DFT results

Within DD-r²SCAN + one-dimensional multiphonon theory with HSE06 coupling, a F_i center in monoclinic hafnium(IV) oxide (net spin 2 μB at charge +1 and 1 μB at charge 0, in a metastable form at charge 0) (remark: the same atoms are lower as another defect; the host also self-traps holes; from an extrapolated curve; near or past the s-wave limit, so it only shows fast capture; such values missed their lab check badly, and real capture can be far faster) is found to have a direct multiphonon-emission cross section for valence-band hole capture at 300 K, q = 0 of 3.2e-14 cm².